PBEsol ΔSCF on r2SCAN+rVV10 geometries run on α-cristobalite SiO2(101) with 4.9 single silanols per nm², O atom (in C12H15HfO; bonded to H and Hf; accepting 2 H bonds from O) of the adsorbed product of the step O-Hf(MeCp)2(OMe)* + H2O + H2O → O-Hf(MeCp)2(OH)* + MeOH + H2O (earlier: Hf(MeCp)2Me(OMe) binds at O-H and loses Me as CH4), coverage 0.61 per nm² (remark: its lab check passed, but had no case like this; the product may have lower forms) finished: O 1s XPS binding energy referred to the vacuum level of the surface before adsorption and calibrated to a single measured peak = 537.53 eV, O 1s CLS relative to the substrate component = -0.41 eV
HSE06 ΔSCF on r2SCAN+rVV10 geometries run on hydroxylated monoclinic HfO2(-111) surface (2.3 terminal OH/nm², 2.3 bridging OH/nm²), surface O atom (bonded to 3 Hf, and to Zr of the adsorbate; 1.1 Å below the adsorbate-free surface's top heavy atom) beside intact adsorbed Zr(NMe2)4, coverage 0.76 per nm² (remark: its lab check passed, but had no case like this; at best metastable, as a reacted form is lower) finished: O 1s XPS binding energy referred to the vacuum level of the surface before adsorption and calibrated to a single measured peak = 535.17 eV, O 1s CLS relative to the substrate component = -0.03 eV
HSE06 ΔSCF on r2SCAN+rVV10 geometries run on amorphous InGaZnO4 with 6.9 OH groups/nm², surface O atom (bonded to Ga, and to Ti of the adsorbate; 0.5 Å below the adsorbate-free surface's top heavy atom) beside the adsorbed product of the step O-H* + TiCl4 → O-TiCl3* + HCl, coverage 0.86 per nm² (remark: its lab check passed, but had no case like this; one small patch, and a learned potential made the glass; the surface is metastable, as it has a lower form; the product may have lower forms) finished: O 1s XPS binding energy referred to the vacuum level of the surface before adsorption and calibrated to a single measured peak = 535.89 eV, O 1s CLS relative to the substrate component = 1.35 eV
RPBE ΔSCF on r2SCAN+rVV10 geometries run on Ru(0001) with a quarter monolayer of atomic oxygen adsorbed at hcp hollows in a (2×2) arrangement, surface O atom (bonded to 2 Ru, and to Si of the adsorbate; 0.6 Å above the adsorbate-free surface's top heavy atom) beside intact adsorbed SiCl2, coverage 0.99 per nm² (remark: its lab check passed, but had no case like this; a bond of the surface opens) finished: Fermi-referenced O 1s XPS binding energy calibrated to a single measured peak = 529.97 eV
PBEsol ΔSCF on r2SCAN+rVV10 geometries run on gaseous bis(1-dimethylamino-2-methyl-2-propoxo)nickel (Ni(dmamp)2), O atom (bonded to C and Ni; one of 2 alike), isolated molecule (remark: its lab check passed, but lacked some of these elements) finished: O 1s binding energy (referenced to the vacuum level, calibrated to one measured line) = 535.22 eV, O 1s XPS peak shift in binding energy, referenced to O with 2 bonded H neighbours in H2O vapour = -4.68 eV
HSE06 ΔSCF on r2SCAN+rVV10 geometries run on OH-terminated β-Ga2O3(010) with 5.8 terminal and 5.8 bridging hydroxyls per nm², surface O atom (bonded to 2 Ga, and to Ga of the adsorbate; 1.7 Å below the adsorbate-free surface's top heavy atom; one of 2 alike) beside the adsorbed product of the step (O)2GaEt* + H2O → (O)2Ga(OH)* + C2H6 (earlier: GaEt3 binds at O-H and loses Et as C2H6, then the grafted group loses Et as C2H6 to another O-H), coverage 0.73 per nm² (remark: its lab check passed, but had no case like this; the product may have lower forms) finished: O 1s XPS binding energy referred to the vacuum level of the surface before adsorption and calibrated to a single measured peak = 535.73 eV, O 1s CLS relative to the substrate component = -0.02 eV
PBEsol ΔSCF on r2SCAN+rVV10 geometries run on clean (100)-oriented MgO surface, surface O atom (bonded to 4 Mg, and to Ti of the adsorbate; 0.5 Å above the adsorbate-free surface's top heavy atom) beside intact adsorbed TiCl4, coverage 0.71 per nm² (remark: its lab check passed, but had no case like this; a bond of the surface opens) finished: O 1s XPS binding energy referred to the vacuum level of the surface before adsorption and calibrated to a single measured peak = 535.94 eV, O 1s CLS relative to the substrate component = 1.90 eV
PBEsol ΔSCF on r2SCAN+rVV10 geometries run on amorphous Al2O3 with 7.2 OH per nm², surface O atom (bonded to 2 Al; accepting an H bond from N; 1.9 Å below the adsorbate-free surface's top heavy atom) beside reacted Ta(NMe2)5 (turned into C10H31N5Ta (with H from the slab, on O)), coverage 0.45 per nm² (remark: its lab check passed, but had no case like this; one small patch, and a learned potential made the glass; the surface is metastable, as it has a lower form; other products may be lower) finished: O 1s XPS binding energy referred to the vacuum level of the surface before adsorption and calibrated to a single measured peak = 534.85 eV, O 1s CLS relative to the substrate component = -1.19 eV
r2SCAN ΔSCF on r2SCAN+rVV10 geometries run on O/TiN(111) (1 ML in bulk-continuation N sites, 1/3 of the O present as OH), O atom (bonded to C, and to Ti of the surface; accepting an H bond from O) of intact adsorbed hexafluoroacetylacetone (enol), coverage 1.08 per nm² (remark: its lab check passed, but had no case like this; an idealized termination; a bond of the surface opens) finished: Fermi-referenced O 1s XPS binding energy calibrated to a single measured peak = 531.56 eV
RPBE ΔSCF on r2SCAN+rVV10 geometries run on bare RuAl(110), O atom (bonded to C, and to Al and Ru of the surface) of intact adsorbed acetic acid, coverage 1.00 per nm² (remark: its lab check passed, but had no case like this) finished: Fermi-referenced O 1s XPS binding energy calibrated to a single measured peak = 531.48 eV
HSE06 ΔSCF on r2SCAN+rVV10 geometries run on bare monoclinic ZrO2(-111), O atom (in HO2; bonded to H and O, and to Zr of the surface) of reacted H2O2 (split into HO2 (on Zr) and H (on O)), coverage 0.75 per nm² (remark: its lab check passed, but had no case like this; other products may be lower; less sure, as electrons probably drifted into a level that the hole pulls down) finished: O 1s XPS binding energy referred to the vacuum level of the surface before adsorption and calibrated to a single measured peak = 538.62 eV, O 1s CLS relative to the substrate component = 3.44 eV
PBEsol ΔSCF on r2SCAN+rVV10 geometries run on OH- and H-passivated Si(100)-2×1 (one of each per dimer, OH lining one side of the row and H the other), O atom (bonded to 2 Si of the surface) of reacted N2O (split into N2 (with no bond to the surface) and O (on Si)), coverage 0.85 per nm² (remark: other products may be lower) finished: O 1s XPS binding energy referred to the vacuum level of the surface before adsorption and calibrated to a single measured peak = 535.78 eV
RPBE ΔSCF on r2SCAN+rVV10 geometries run on clean (111) surface of platinum, O atom (in C5MoO5; bonded to C; O-C 1.16 Å; one of 3 alike) of the adsorbed product of the step Mo(CO)6 → Mo(CO)5* + CO*, coverage 0.94 per nm² (remark: its lab check passed, but had no case like this; the program warned about the relaxation's electronic state; the product may have lower forms) finished: Fermi-referenced O 1s XPS binding energy calibrated to a single measured peak = 530.98 eV
r2SCAN ΔSCF on r2SCAN+rVV10 geometries run on Si-face 4H-SiC(0001) with 1 ML of H in on-top sites, O atom (in H3O4Ru; bonded to H and Ru, and to Si of the surface; O-Ru 2.25 Å, O-surface Si 1.70 Å) of reacted RuO4 (split into ORu (on C and Si) and 3 × OH (with H from the slab, on Si)), coverage 1.02 per nm² (remark: its lab check passed, but had no case like this; other products may be lower) finished: O 1s XPS binding energy referred to the vacuum level of the surface before adsorption and calibrated to a single measured peak = 538.03 eV
RPBE ΔSCF on r2SCAN+rVV10 geometries run on Mo(110)-(2×1) with 0.5 ML of O in threefold hollow sites, surface O atom (bonded to 3 Mo, and to Si of the adsorbate; 0.3 Å above the adsorbate-free surface's top heavy atom; one of 2 alike) beside reacted Si2Cl6 (split into Cl4Si2 (on O) and 2 × Cl (on Mo)), coverage 0.89 per nm² (remark: its lab check passed, but had no case like this; other products may be lower) finished: Fermi-referenced O 1s XPS binding energy calibrated to a single measured peak = 531.70 eV
r2SCAN ΔSCF on r2SCAN+rVV10 geometries run on O-covered Ir(111) (0.25 ML, fcc sites, 2×2), O atom (in C5MoO5; bonded to C; O-C 1.15 Å; one of 2 alike) of reacted Mo(CO)6 (split into C5MoO5 (on Ir and O) and CO (on Ir)), coverage 0.98 per nm² (remark: its lab check passed, but had no case like this; other products may be lower) finished: Fermi-referenced O 1s XPS binding energy calibrated to a single measured peak = 531.79 eV